First-principles data

| crystal | system | method | remark | result |
|---|---|---|---|---|
| SiF$_{3}$N(CH$_{3}$)$_{2}$(ads) → SiF$_{2}$N(CH$_{3}$)$_{2}$(ads) + F(ads) on Ni-terminated δ-Ni$_{2}$Si(100) (axes b < a < c) | - | harmonic transition-state theory on optB88-vdW//rev-vdW-DF2 | the same calculation in rev-vdW-DF2 missed its lab check on barriers | log10 k$_{f}$(200 °C) in s⁻¹ 1.3; log10 k$_{f}$(300 °C) in s⁻¹ 3.1; log10 k$_{f}$(400 °C) in s⁻¹ 4.5; log10 of the backward rate constant in site⁻¹ s⁻¹ at 300 °C and unit coverages 2.0; log10 of the fraction of gas-phase collisions with the surface that lead to reaction at 300 °C -5.2 |
| step in which adsorbed CH$_{2}$CHCHCH$_{2}$ and adsorbed O react to give adsorbed CH$_{2}$CHCCH$_{2}$ and adsorbed OH on Rh(211) | - | harmonic transition-state theory on optB88-vdW//rev-vdW-DF2 | the same calculation in rev-vdW-DF2 missed its lab check on barriers | log10(k$_{f}$/s⁻¹) at 200 °C, per site at unit coverages -4.8; log10(k$_{f}$/s⁻¹) at 300 °C, per site at unit coverages -1.9; log10(k$_{f}$/s⁻¹) at 400 °C, per site at unit coverages 0.2; log10 of the backward rate constant in site⁻¹ s⁻¹ at 300 °C and unit coverages 1.8 |
| F atom transfer from adsorbed SiF$_{3}$I to the Si-terminated CoSi$_{2}$(111) surface, leaving SiF$_{2}$I* | - | harmonic transition-state theory on RPBE//rev-vdW-DF2 | a lower path, on which other bonds change too, may exist; the reactant is unbound in this method, so this means little | log10 k$_{f}$(200 °C) in s⁻¹ -1.9; log10 k$_{f}$(300 °C) in s⁻¹ 0.5; log10 k$_{f}$(400 °C) in s⁻¹ 2.3 |
| reaction cyclo[CH(CH(CH3)2)CH2CH2CH(CH3)CH2CH2]* → cyclo[C(CH(CH3)2)CH2CH2CH(CH3)CH2CH2]* + H* on Ru(0001) | - | harmonic transition-state theory on rev-vdW-DF2 | this method missed its lab check on barriers | log10 k$_{f}$(200 °C) in s⁻¹ 4.0; log10 k$_{f}$(300 °C) in s⁻¹ 5.5; log10 k$_{f}$(400 °C) in s⁻¹ 6.6; log10 of the backward rate constant in site⁻¹ s⁻¹ at 300 °C and unit coverages 6.8; log10 of the fraction of gas-phase collisions with the surface that lead to reaction at 300 °C -1.6 |
| the reaction CH3C(O)O* + O* → CH2C(O)O* + OH* on Ir(211) | - | harmonic transition-state theory on RPBE//rev-vdW-DF2 | - | log10(k$_{f}$/s⁻¹) at 200 °C, per site at unit coverages -13.6; log10(k$_{f}$/s⁻¹) at 300 °C, per site at unit coverages -9.2; log10(k$_{f}$/s⁻¹) at 400 °C, per site at unit coverages -6.2; log10 of the backward rate constant in site⁻¹ s⁻¹ at 300 °C and unit coverages 2.0 |
| reaction Mo(PhEt)* → Mo* + PhEt* on Mo(321) | PhEt: ethylbenzene | harmonic transition-state theory on optB88-vdW//rev-vdW-DF2 | the same calculation in rev-vdW-DF2 missed its lab check on barriers; the barrier may be too low, as DFT didn't follow the whole path | log10 k$_{f}$(200 °C) in s⁻¹ 4.5; log10 k$_{f}$(300 °C) in s⁻¹ 6.1; log10 k$_{f}$(400 °C) in s⁻¹ 7.2; log10 of the backward rate constant in site⁻¹ s⁻¹ at 300 °C and unit coverages 6.9 |
| dissociation of adsorbed CH$_{3}$N(CH)CH$_{3}$ into adsorbed CH$_{3}$N(C)CH$_{3}$ and H on the Al/Ni-terminated NiAl(110) surface | - | harmonic transition-state theory on rev-vdW-DF2 | this method missed its lab check on barriers | log10 k$_{f}$(200 °C) in s⁻¹ 7.3; log10 k$_{f}$(300 °C) in s⁻¹ 8.7; log10 k$_{f}$(400 °C) in s⁻¹ 9.6; log10 of the backward rate constant in site⁻¹ s⁻¹ at 300 °C and unit coverages 5.6 |
| Al(CH$_{3}$)$_{2}$* → Al(CH$_{3}$)* + CH$_{3}$* on Cu(111) | - | harmonic transition-state theory on rev-vdW-DF2 | this method missed its lab check on barriers | log10 k$_{f}$(200 °C) in s⁻¹ 5.9; log10 k$_{f}$(300 °C) in s⁻¹ 6.8; log10 k$_{f}$(400 °C) in s⁻¹ 7.5; log10 of the backward rate constant in site⁻¹ s⁻¹ at 300 °C and unit coverages 10.1 |
| the reaction CH3NH2* → CH3NH* + H* on Si-terminated C49-TiSi2(021) (axes a < c < b) | - | harmonic transition-state theory on r2SCAN+rVV10//rev-vdW-DF2 | the same calculation in rev-vdW-DF2 missed its lab check on barriers | log10 k$_{f}$(200 °C) in s⁻¹ 7.3; log10 k$_{f}$(300 °C) in s⁻¹ 8.1; log10 k$_{f}$(400 °C) in s⁻¹ 8.7; log10 of the backward rate constant in site⁻¹ s⁻¹ at 300 °C and unit coverages -1.1; log10 of the fraction of gas-phase collisions with the surface that lead to reaction at 300 °C -0.1 |
| decomposition of adsorbed SiFCH3 to adsorbed SiCH3 and adsorbed F on the silicon-terminated (10-11) face of hexagonal MoSi2 | - | harmonic transition-state theory on optB88-vdW//rev-vdW-DF2 | the same calculation in rev-vdW-DF2 missed its lab check on barriers | log10 k$_{f}$(200 °C) in s⁻¹ 7.3; log10 k$_{f}$(300 °C) in s⁻¹ 8.2; log10 k$_{f}$(400 °C) in s⁻¹ 8.8; log10 of the backward rate constant in site⁻¹ s⁻¹ at 300 °C and unit coverages 7.5 |
| decomposition of the HBr adsorbate to Br and H adatoms on silicon-terminated Mo$_{3}$Si(110) | - | harmonic transition-state theory on RPBE//rev-vdW-DF2 | - | log10 k$_{f}$(200 °C) in s⁻¹ 12.0; log10 k$_{f}$(300 °C) in s⁻¹ 12.0; log10 k$_{f}$(400 °C) in s⁻¹ 12.0; log10 of the backward rate constant in site⁻¹ s⁻¹ at 300 °C and unit coverages 5.2; log10 of the fraction of gas-phase collisions with the surface that lead to reaction at 300 °C -3.7 |
| *CH$_{3}$CCHCCH → *CH$_{3}$CCH + *CHC on the Si-terminated (111) facet of NiSi$_{2}$ | - | harmonic transition-state theory on rev-vdW-DF2 | this method missed its lab check on barriers | log10 k$_{f}$(200 °C) in s⁻¹ -6.1; log10 k$_{f}$(300 °C) in s⁻¹ -2.6; log10 k$_{f}$(400 °C) in s⁻¹ -0.1; log10 of the backward rate constant in site⁻¹ s⁻¹ at 300 °C and unit coverages 8.2 |
| the reaction SiH2Cl2* → SiHCl2* + H* on Si-terminated NbSi2(10-12) | - | harmonic transition-state theory on r2SCAN+rVV10//rev-vdW-DF2 | the same calculation in rev-vdW-DF2 missed its lab check on barriers | log10 k$_{f}$(200 °C) in s⁻¹ 13.0; log10 k$_{f}$(300 °C) in s⁻¹ 13.1; log10 k$_{f}$(400 °C) in s⁻¹ 13.1; log10 of the backward rate constant in site⁻¹ s⁻¹ at 300 °C and unit coverages 8.4; log10 of the fraction of gas-phase collisions with the surface that lead to reaction at 300 °C 0.0 |
| reaction Al(MeCp)I* → AlI* + (MeCp)* on Al/Sc-terminated Al3Sc(111) | - | harmonic transition-state theory on optB88-vdW//rev-vdW-DF2 | the same calculation in rev-vdW-DF2 missed its lab check on barriers; an adsorbate has partly split | log10 k$_{f}$(200 °C) in s⁻¹ 10.0; log10 k$_{f}$(300 °C) in s⁻¹ 10.4; log10 k$_{f}$(400 °C) in s⁻¹ 10.6 |
| elementary step TiNCl2* → TiCl2* + N* over the TiN(100) facet terminated by both nitrogen and titanium | - | harmonic transition-state theory on r2SCAN+rVV10//rev-vdW-DF2 | the same calculation in rev-vdW-DF2 missed its lab check on barriers | log10 k$_{f}$(200 °C) in s⁻¹ -18.8; log10 k$_{f}$(300 °C) in s⁻¹ -13.2; log10 k$_{f}$(400 °C) in s⁻¹ -9.3; log10 of the backward rate constant in site⁻¹ s⁻¹ at 300 °C and unit coverages 11.5 |
| step MoCl$_{5}$* + H* → MoCl$_{4}$* + HCl* on Mo$_{5}$Si$_{3}$(110) with Si termination | - | harmonic transition-state theory on optB88-vdW//rev-vdW-DF2 | the same calculation in rev-vdW-DF2 missed its lab check on barriers; only an estimate, as no saddle converged; further bonds break past the saddle | log10(k$_{f}$/s⁻¹) at 200 °C, per site at unit coverages -8.7; log10(k$_{f}$/s⁻¹) at 300 °C, per site at unit coverages -4.5; log10(k$_{f}$/s⁻¹) at 400 °C, per site at unit coverages -1.6 |
| surface reaction Ta(CH$_{3}$O)(NH)* → Ta(CH$_{3}$O)* + NH* on the N termination of ε-phase TaN(10-11) | - | harmonic transition-state theory on RPBE//rev-vdW-DF2 | the saddle has no imaginary mode on a rigid slab | log10 k$_{f}$(200 °C) in s⁻¹ 3.4; log10 k$_{f}$(300 °C) in s⁻¹ 5.0; log10 k$_{f}$(400 °C) in s⁻¹ 6.1; log10 of the backward rate constant in site⁻¹ s⁻¹ at 300 °C and unit coverages 7.2 |
| reaction Al(CH$_{3}$)$_{3}$I(a) → Al(CH$_{3}$)$_{3}$(a) + I(a) on Al-terminated γ-TiAl(110) | - | harmonic transition-state theory on RPBE//rev-vdW-DF2 | only an estimate, as no saddle converged | log10 k$_{f}$(200 °C) in s⁻¹ 11.6; log10 k$_{f}$(300 °C) in s⁻¹ 12.0; log10 k$_{f}$(400 °C) in s⁻¹ 12.3; log10 of the backward rate constant in site⁻¹ s⁻¹ at 300 °C and unit coverages 11.8 |
| NH$_{3}$* + O* -> NH$_{2}$* + OH* step on the Al-terminated θ-CuAl$_{2}$(001) slab | - | harmonic transition-state theory on optB88-vdW//rev-vdW-DF2 | the same calculation in rev-vdW-DF2 missed its lab check on barriers | log10(k$_{f}$/s⁻¹) at 200 °C, per site at unit coverages 2.2; log10(k$_{f}$/s⁻¹) at 300 °C, per site at unit coverages 4.0; log10(k$_{f}$/s⁻¹) at 400 °C, per site at unit coverages 5.3; log10 of the backward rate constant in site⁻¹ s⁻¹ at 300 °C and unit coverages 7.5 |
| decomposition of surface-bound BF$_{3}$ to surface-bound BF$_{2}$ and fluorine adatom on W(110) | - | harmonic transition-state theory on RPBE//rev-vdW-DF2 | - | log10 k$_{f}$(200 °C) in s⁻¹ 10.4; log10 k$_{f}$(300 °C) in s⁻¹ 10.9; log10 k$_{f}$(400 °C) in s⁻¹ 11.2; log10 of the backward rate constant in site⁻¹ s⁻¹ at 300 °C and unit coverages 10.6; log10 of the fraction of gas-phase collisions with the surface that lead to reaction at 300 °C -6.2 |
| Pt(CH$_{3}$)(CO)$_{2}$* → Pt(CO)$_{2}$* + CH$_{3}$* reaction on silicon-terminated PtSi(011) (axes b < a < c) | - | harmonic transition-state theory on r2SCAN+rVV10//rev-vdW-DF2 | the same calculation in rev-vdW-DF2 missed its lab check on barriers | log10 k$_{f}$(200 °C) in s⁻¹ 12.4; log10 k$_{f}$(300 °C) in s⁻¹ 12.5; log10 k$_{f}$(400 °C) in s⁻¹ 12.5; log10 of the backward rate constant in site⁻¹ s⁻¹ at 300 °C and unit coverages -4.7 |
| Cl atom transfer from adsorbed Al(C$_{2}$H$_{5}$)Cl$_{2}$ to the Al-terminated RuAl(100) surface, leaving Al(C$_{2}$H$_{5}$)Cl* | - | harmonic transition-state theory on RPBE//rev-vdW-DF2 | - | log10 k$_{f}$(200 °C) in s⁻¹ 8.3; log10 k$_{f}$(300 °C) in s⁻¹ 9.1; log10 k$_{f}$(400 °C) in s⁻¹ 9.7; log10 of the backward rate constant in site⁻¹ s⁻¹ at 300 °C and unit coverages 10.9; log10 of the fraction of gas-phase collisions with the surface that lead to reaction at 300 °C 0.0 |
| reaction Ti(N(CH3)2)2* → Ti(N(CH3)2)* + N(CH3)2* on Si/Ti-terminated Ti5Si3(0001) | - | harmonic transition-state theory on RPBE//rev-vdW-DF2 | its magnetic state may differ from rev-vdW-DF2's; the program warned about an electronic state | log10 k$_{f}$(200 °C) in s⁻¹ 6.8; log10 k$_{f}$(300 °C) in s⁻¹ 7.8; log10 k$_{f}$(400 °C) in s⁻¹ 8.6 |
| the reaction CH2N* → CH2* + N* on Si-terminated TiSi(210) (axes b < c < a) | - | harmonic transition-state theory on RPBE//rev-vdW-DF2 | - | log10 k$_{f}$(200 °C) in s⁻¹ -2.9; log10 k$_{f}$(300 °C) in s⁻¹ -0.1; log10 k$_{f}$(400 °C) in s⁻¹ 1.9; log10 of the backward rate constant in site⁻¹ s⁻¹ at 300 °C and unit coverages -3.3 |